Q: What does MACE-MPA-0 (machine-learned potential) give for beta-NaFeO2-type MgN₂Si (+2% biaxial strain in the (010) plane)?
A: The energy relative to the unstrained cell is 7.323 meV/atom and the mean in-plane stress, positive in tension is 5.423 GPa.

Q: What does LDA give for Si3CGe2 (space group Cm) (+2% biaxial strain in the (010) plane)?
A: The density of states within about 0.4 eV of the Fermi level is 0.172 states/eV per atom.